Cs₂S₃ (space group Cmc2₁, #36) by r²SCAN+rVV10 -> G 7 GPa, elastic modulus 19 GPa
Hf₃C₂O (space group C2/m, #12), wavelength: 633, thickness: 10 by DFT (PBEsol) -> CIELAB b* 21, C*ab 23, solar absorptance of a flat surface 42 %, light transmittance τv of a layer of thickness 10 nm under daylight illumination 55 %, spectral bandwidth of optical hyperbolicity 0.00 eV, reflectance difference between polarizations at 633 nm 13 points
Cu₂ZnSiTeS₃ (space group P1, #1) by DD-r²SCANH with spin-orbit coupling -> calculated band gap 2.35 eV
GaAl₄Sb₅ (space group Imm2, #44) by HSEsol (remark: without LO-TO splitting) -> highest-frequency Γ mode without LO–TO splitting 331 cm^-1